Computed values

- a free-standing (11-20) film of 10 cation layers cut from wurtzite (P63mc) AlN, with 4 H2O taken up on each face per 27 Å² cell: one-shot HSE06 on r2SCAN+rVV10 orbitals and geometries (remark: not checked against measurements) energy with respect to bulk wurtzite (P63mc) and gas-phase H2O at 0 K -337.2 meV per cation